DFT results

At the evGW0@r2SCAN level, tetragonal Ba₂MgTe₂Cl₂ (space group I4/mmm, no. 139) shows a computed band gap of 3.08 eV.

At the HSE06 level, IrRhCuGa (space group F-43m) shows a computed band gap of 0.00 eV.

At the r²SCAN level, tetragonal LaFeNiSi₂ (space group I4̄m2, no. 119) shows a computed band gap of 0.00 eV.

According to HISS, rhombohedral LiBiS₂ (space group R3̄m, no. 166) has a computed band gap of 2.23 eV.

In the lab, Ga2S3 (Cc) shows a band gap of 2.8 eV. At the evGW@r2SCAN level, monoclinic Ga₂S₃ (space group Cm, no. 8) shows a computed band gap of 3.56 eV.

At the PBEsol+D3 level, tetragonal Au₃SbSe₄ (space group I4̄2m, no. 121) shows a computed band gap of 0.00 eV.

At the HISS+SOC level, monoclinic InGa₃Al₂As₆ (space group Cm, no. 8) shows a computed band gap of 1.72 eV.

According to mBJ, orthorhombic LaSbS₂F₂ (space group Pmn2₁, no. 31) (+2.25% biaxial strain in the (001) plane, other dimensions held) has a computed band gap of 2.38 eV.

At the HISS level, tetragonal LaScPt₂Zn (space group I4̄m2, no. 119) (on the lattice of SrScPt2Zn) shows a computed band gap of 0.00 eV.

In the lab, unstrained AuSn (B8_1, P63/mmc) shows a band gap of 0 eV (a metal, no gap). At the HSE06 level, delta-AuSn (-2.4% biaxial strain in the (0001) plane) shows a computed band gap of 0.00 eV.

According to DD-RSH-CAM, Al4N3P (space group Cm) (+0.75% shear strain between [010] and [100]) has a computed band gap of 1.49 eV.

At the DD-RSH-CAM+SOC level, tetragonal Cd₂SnGeP₄ (space group I4̄, no. 82) (+3.6% biaxial strain in the (100) plane, other dimensions held) shows a computed band gap of 0.87 eV.